compound & case & functional & remark & energy of the transition state relative to the neutral dangling bond alone, H2 in the gas and a hole at the valence edge of Al0.25Ga0.75N [eV] \\
\hline
N DB with three Ga back bonds near the Al$_{2}$O$_{3}$/(0001) Al$_{0.25}$Ga$_{0.75}$N interface & 1.0 Å into the Al0.25Ga0.75N from interface 2, the N face, (000-1), of Al0.25Ga0.75N against Al2O3, total charge +1, reaction: among the atoms of N-H + H on an anion, a step that breaks N-H and O-H and forms N-H and O-H & HISS & one path at one site in one model; a more direct path may be much lower; a higher saddle may be missing; more than one step, with one saddle converged; not checked against measurements & -2.35 \\
N dangling bond (backed by two Si) near the interface of Si$_{3}$N$_{4}$ on the polar faces of Al$_{0.25}$Ga$_{0.75}$N & 3.3 Å into the amorphous Si3N4 from interface 2, the N face, (000-1), of Al0.25Ga0.75N against Si3N4, total charge +1, reaction: N-H + H on an anion → bare N + H2 & r2SCAN & one path at one site in one model; a lower spin state wasn't relaxed; not checked against measurements & 0.36 \\
near-interface N dangling bond back-bonded to three Ga for SiO$_{2}$ on polar Al$_{0.25}$Ga$_{0.75}$N faces & 0.9 Å into the Al0.25Ga0.75N from interface 2, the N face, (000-1), of Al0.25Ga0.75N against SiO2, total charge +1, reaction: N-H + H on an anion → bare N + H2 & HISS & one path at one site in one model; a lower spin state wasn't relaxed; not checked against measurements & 0.17 \\